Simulation summary

pseudomorphic Si0.5Ge0.5 on Si(001), Ge atom (bonded to 4 Si at 2.40 to 2.60 Å; 2.2 Å from the defect's centre; 0.9 Å into the Si0.5Ge0.5 from the interface) at a Si vacancy (charge -2; 2.1 Å into the Si0.5Ge0.5 from the interface) in a stack; PBEsol ΔSCF on HSE06 geometries (remark: atoms' shifts narrowly missed their lab check; one small model of the interface); Ge 2p core-level shift relative to the mean binding energy inside defect-free Si0.5Ge0.5: -0.72 eV; Ge 2p ΔBE (initial-state part, ref. mean BE inside Si0.5Ge0.5 without the defect): -0.65 eV; screening part of ΔBE(Ge 2p) vs. avg. BE inside defect-free Si0.5Ge0.5: -0.07 eV